Simulation summary

When La$_{7}$Ir$_{3}$ [#186] is calculated with BLYP, the density of states within about 0.4 eV of the Fermi level is 1.087 states/eV per atom. When a neutral Zr$_\text{Sb}$ center (9-fold site) in Zr$_{2}$GaSb$_{3}$ [#115] (24-atom host supercell, chemical potentials taken from the elemental phases) is calculated with DFT-LDA (remark: doubtful: it includes the strain energy of another functional's geometry), the formation energy is 2.63 eV. We ran HSE on a V_H^× center (1-fold site) in K3MnH5 [No. 140] (relative to the pure elements, supercell of 36 atoms) (remark: not the ground state; doubtful: it includes the strain energy of another functional's geometry) and found that its formation energy is 1.34 eV. We ran r²SCAN on Pd$_{3}$Al [#140] and found that its density of states within about 0.2 eV of the Fermi level is 0.465 states/eV per atom. When LuBiO$_{3}$ [#62] is calculated with HSE, the calculated smallest direct gap is 4.005 eV. When the (100) face of Na$_{2}$TlPS$_{4}$ [#121] (d$_{slab}$ = 7.0 Å) is calculated with GGA-PBEsol, the surface energy is 0.26 J/m2. When the (001) face of beta-PbO$_{2}$ (d$_{slab}$ = 8.5 Å) is calculated with HSE, the electron affinity is 6.63 eV. When CsMoO3 [P21/m] is calculated with r²SCAN, the largest spin moment on one atom is 0.902 μB. We ran TM on Al$_{2}$Fe$_{25}$ [#166] (dopants far apart) and found that its density of states within about 0.4 eV of the Fermi level is 1.012 states/eV per atom, its spin polarisation near the Fermi level is -55.21 %, its net spin moment of the cell is 63.46 μB and its largest spin moment on one atom is 2.623 μB. When the (010) face of NiSn$_{2}$ [#62] (d$_{slab}$ = 4.0 Å) is calculated with HSE (remark: doubtful), the density of states within about 0.2 eV of the Fermi level is 0.519 states/eV per atom. When NbIr$_{4}$Al$_{5}$ [#123] is calculated with HSE, the density of states within about 0.2 eV of the Fermi level is 0.169 states/eV per atom. When a neutral Fe$_\text{i}$ center in Zr$_{2}$FePtSb$_{2}$ [#122] (supercell size: 24 atoms) is calculated with SCAN, the net spin moment of the cell is 2 μB and the largest spin moment on one atom is 1.965 μB. When Ba4SrTa4O15 [P-3m1] is calculated with HSE (remark: doubtful: the cell and its end members may not have kept one structure), the energy of mixing from Ba5Ta4O15 and Sr5Ta4O15 in the P-3m1 structure is -1.344 meV/atom. When the (101) surface of Fe4CoAl [P4/mmm] (10.7 Å film) is calculated with HSE, the work function is 3.93 eV. We ran HLE16 on Rb$_{2}$InBiCl$_{6}$ [#146] and found that its calculated band gap is 3.09 eV. We ran r²SCAN on the (001) face of NaCl-type PuSb (d$_{slab}$ = 9.2 Å) and found that its density of states within about 0.2 eV of the Fermi level is 0.604 states/eV per atom, its spin polarisation near the Fermi level is 92.81 % and its largest spin moment on one atom is 5.109 μB. When a neutral v$_\text{Ga}$ center (site 2 of 2) in Ag$_{2}$Ga$_{3}$Al$_{6}$ [#166] (44-atom host supercell, chemical potentials taken from the elemental phases) is calculated with PET-OMat-S (machine-learned potential), the formation energy is 0.36 eV. We ran HSE on SrAgAuSnSe$_{4}$ [#5] and found that its calculated band gap is 1.32 eV. When the (100) surface of Sr2ZnNAs [P21/m] (19.5 Å film) is calculated with HSE12s, the ionization potential is 2.59 eV. We ran HSE on ScIn2N3 [Immm] and found that its calculated smallest direct gap is 2.486 eV. Experimentally, Cu2O (Pn-3m) has an ionisation energy of 5.15 eV (photoemission threshold). When the (100) face of Cu$_{2}$O [#63] (d$_{slab}$ = 11.0 Å) is calculated with HSE, the ionization potential is 6.03 eV. When the (110) face of ScIrCoIn [#216] (d$_{slab}$ = 8.9 Å) is calculated with GGA-PBEsol, the density of states within about 0.2 eV of the Fermi level is 0.824 states/eV per atom. When the (101) face of Hf$_{5}$Te$_{4}$ [#87] (d$_{slab}$ = 7.0 Å) is calculated with r2SCAN+D3(BJ), the work function is 3.82 eV. When a Pb$_\text{Mg}$ center in Mg$_{2}$WRh$_{3}$ [#123] (1 out of 8) is calculated with optB88-vdW, the density of states within about 0.4 eV of the Fermi level is 0.590 states/eV per atom.